DFT (r2SCAN) run on gallium arsenide, complex of arsenic-site silicon and gallium-site tin, charge 0, atom: As with 3 Ga at 2.45 to 2.47 Å and 1 Sn at 2.61 Å, 2.6 Å from the defect finished: ground-state Bader charge of As = -0.68 e, defect-induced change in the Bader charge on arsenic = -0.01 e
DFT (r2SCAN) run on zinc-blende AlAs in F-43m, C on As's site next to interstitial H, charge -2, atom: As with 4 Al at 2.44 to 2.74 Å, 3.8 Å from the defect finished: ground-state Bader charge of As = -1.93 e, defect-induced change in the Bader charge on arsenic = 0.06 e